Calculated properties

Task: estimate the LAK on r2SCAN geometries result for an O atom (bonded to 1 In, 1 Ga and 1 Zn; 2.61 Å from the defect) at an O vacancy (charge +2; the missing O was bonded to 1 In, 2 Ga and 1 Zn; nearest metals In at 2.3 Å, Zn at 2.4 Å, Ga at 2.6 Å, Ga at 2.7 Å and Ga at 3.1 Å) in amorphous In-Ga-Zn oxide (In:Ga:Zn = 3:2:1) (remark: such values missed their lab check; a learned potential made the glass).
Answer: ¹⁷O NMR quadrupolar coupling parameter C_Q 2.56 MHz

Task: estimate the LAK on r2SCAN geometries result for an O atom (neighbours Ga at 1.84 Å (which has 4 O), Ga at 1.96 Å (4 O), Ga at 2.08 Å (6 O); 2.44 Å from the defect) at interstitial H (charge -1; as H on metal; nearest metals Ga at 1.6 Å, Ga at 1.9 Å, Ga at 2.9 Å, Ga at 3.0 Å and Ga at 3.4 Å) in glassy Ga2O3 (remark: such values missed their lab check; a learned potential made the glass; usually not the lowest form at this charge; includes a lasting rearrangement of the glass; the sign means little, as η is near 1).
Answer: ¹⁷O NMR quadrupolar coupling parameter C_Q 3.90 MHz and ηQ 0.90

Task: estimate the HSE06 on r2SCAN geometries result for an O atom (bonded to 3 In; 3.89 Å from the defect) at interstitial H (charge -1; as H on metal; nearest metals In at 1.8 Å, In at 2.0 Å, In at 2.1 Å, Ga at 3.2 Å and In at 3.5 Å) in amorphous indium-gallium oxide (2:1 In:Ga) (remark: such values missed their lab check; a learned potential made the glass; usually not the lowest form at this charge).
Answer: ¹⁷O NMR quadrupolar coupling parameter C_Q 5.22 MHz

Task: estimate the DFT-r2SCAN result for an O atom (bonded to 1 Ga and 2 Zn; 3.02 Å from the defect) at interstitial H (charge -1; as a hydroxyl; nearest metals Zn at 2.6 Å, Zn at 2.7 Å, Zn at 2.9 Å, Ga at 3.0 Å and In at 3.2 Å) in amorphous In-Ga-Zn oxide (In:Ga:Zn = 1:3:6) (remark: such values missed their lab check; a learned potential made the glass; it may ionize in a larger cell; metals trap two of the electrons, and in HSE06 such forms are almost never as stable as charge +1).
Answer: ¹⁷O NMR quadrupolar coupling parameter C_Q 4.98 MHz and ηQ 0.44

Task: estimate the r2SCAN with semicore states result for an O atom (bonded to 1 In and 2 Zn at 1.93 to 2.07 Å) in amorphous indium-zinc oxide (1:1 In:Zn) (pristine, quenched model 7) (remark: such values missed their lab check; a learned potential made the glass).
Answer: ¹⁷O NMR quadrupolar coupling parameter C_Q 5.25 MHz

Task: estimate the LAK on r2SCAN geometries result for an O atom (bonded to 3 Ga at 1.87 to 2.09 Å) in amorphous Ga-Zn oxide (Ga:Zn = 2:1) (defect-free, quenched sample 6) (remark: such values missed their lab check; a learned potential made the glass).
Answer: ¹⁷O NMR quadrupolar coupling parameter C_Q 4.95 MHz

Task: estimate the HSE06 on r2SCAN geometries result for an O atom (bonded to 1 In and 3 Zn; to 2 In and 2 Zn without the defect; 3.31 Å from the defect) at an O vacancy (charge 0; the missing O was bonded to 1 In and 3 Zn; nearest metals Zn at 1.7 Å, Zn at 1.9 Å, Zn at 2.0 Å, In at 2.6 Å and Zn at 3.1 Å) in amorphous In-Zn oxide (In:Zn = 1:5) (remark: such values missed their lab check; a learned potential made the glass; it may ionize in a larger cell).
Answer: ¹⁷O NMR quadrupolar coupling parameter C_Q 1.83 MHz

Q: What does DFT-r2SCAN give for an O atom (bonded to 3 In and 1 Ga; 3.53 Å from the defect) at an O vacancy (charge 0; the missing O was bonded to 3 In and 2 Zn; nearest metals In at 1.5 Å, In at 2.3 Å, In at 2.4 Å, Zn at 2.4 Å and Zn at 2.5 Å) in amorphous In-Ga-Zn oxide (In:Ga:Zn = 4:1:1) (remark: such values missed their lab check; a learned potential made the glass)?
A: The ¹⁷O NMR quadrupolar coupling parameter C_Q is -2.94 MHz and the ηQ is 0.33.